Simulation summary

PBEsol on r²SCAN geometries run on an extra Ni atom in amorphous Ta3N5, charge +1, Fermi level at mid-gap, mean over cells' lowest sites (remark: not checked against measurements; a learned potential made the glass) finished: heat of solution relative to bulk Ni = -0.31 eV, insertion energy relative to an isolated Ni atom = -5.77 eV
RPBE on r²SCAN geometries run on hexagonal Ti2AlC (titanium aluminum carbide) (space group #194), Cr substituting for Al (Cr_Al) (remark: not checked against measurements) finished: solution energy of Cr relative to bulk Cr and bulk Al = 2.03 eV